DFT results

r2SCAN gives orthorhombic In2Ga2AlP5 in Imm2, #44 (remark: doubtful) an electron band mass of 0.39 mₑ. PET-MAD-S 1.6+D3(BJ) (machine-learned potential) predicts that rhombohedral NbSe2H in R3m, #160 has a G_VRH of 28.90 GPa, a Young's modulus (Voigt–Reuss–Hill average) of 71.42 GPa, a stiffness matrix element C11 of 171.1 GPa, a stiffness matrix element C12 of 26.63 GPa, a stiffness matrix element C13 of 11.38 GPa and a stiffness matrix element C33 of 45.66 GPa. PBEsol+SOC predicts that cubic Fe3O4 in Fd-3m, #227 (5 GPa) has a magnetization M of 0.86 μB per atom. When Fe3O4 (inverse spinel, Fd-3m) at ambient pressure is measured, the saturation moment per atom is 0.586 μB (low temperature). r2SCAN gives monoclinic SiO2 in Cc, #9 a calculated band gap Eg of 6.35 eV. In the lab, SiO2 (amorphous, fused silica) shows a band gap of 8.9 eV. HSE06 predicts that tetragonal Fe2CrCSn in P4/mmm, #123 (+3% strain along [001], no Poisson relaxation) (remark: doubtful) has a strain energy of 3.703 meV/atom and a σ (uniaxial, tension positive) of 3.082 GPa. SCAN+rVV10 predicts that rhombohedral SbAlF6 in R-3, #148 (remark: doubtful: it includes the strain energy of another functional's geometry) has a formation energy of -3.12 eV atom⁻¹. AM05 gives MgNbNi2 in P4/mmm a lowest optical phonon frequency at Γ (imaginary shown as negative) of 153.0 cm-1. PBEsol predicts that rhombohedral KSr4 in R-3m, #166 has a formation energy of 0.08 eV atom⁻¹. QSGW predicts that cubic CaPdTe in F-43m, #216 has a calculated minimum direct band gap of 0.901 eV. PET-OMat-S (machine-learned potential) predicts that tetragonal Li4GaBr5 in I4/m, #87 has a formation energy of -1.42 eV atom⁻¹. PBEsol gives tetragonal BeCu2GeSe4 in I-42m, #121 a formation energy of -0.34 eV atom⁻¹. HSE06 predicts that Ga2At3 in I41/amd (+1.5% biaxial strain in the (110) plane, other dimensions held) has a strain energy of 1.944 meV/atom and a mean in-plane stress σ∥ (positive = tensile) of 0.525 GPa.